When a N–N defect pair (N_O–N_O) in hexagonal La2O3 in P-3m1, #164 (charge +2, spin 1, on the O site with 6 La at a mean 2.73 Å and the O site with 4 La at a mean 2.39 Å, about Cs symmetry, nucleus: La with 6 O at 2.31 to 2.75 Å and 1 N at 2.70 Å, 2.7 Å from the atom with the most spin) is calculated with DD-PBE0 on HSE06 geometries (remark: the isotropic part lacks core polarization), the isotropic part of the ¹³⁹La hyperfine tensor is 31.3 MHz and the lanthanum-139 axial hyperfine parameter b (with A∥ = a + 2b) is 7.16 MHz.